With HSEsol, we obtain for Hf4ZrS6Se4 in P3m1, no. 156 a calculated smallest valence-to-conduction band gap at the same k-point of 1.969 eV.